formula & symmetry & system & functional & ⁶⁹Ga quadrupole coupling constant [MHz] & Voronoi spin population of the atom [electrons] \\
\hline
wurtzite GaN & P6$_{3}$mc, hexagonal & ($\mathrm{Li_{i}}$ + $\mathrm{Mn_{Ga}}$) complex, charge 0, spin 5/2, about Cs symmetry, nucleus: Ga with 4 N at 1.90 to 2.02 Å and 1 Li at 2.33 Å, 3.42 Å from the atom with the most spin, mean of 2 alike & r2SCAN on HSE06 geometries & 24.1 & 0.010 \\